Formula  Space group  System  Functional  Calculated bandgap [eV]
ScInS2  P63/mmc  -3% biaxial strain in the (0001) plane  r2SCAN+rVV10  0.62
orthorhombic In3SbSe2  Fmmm  -  HSE  0.00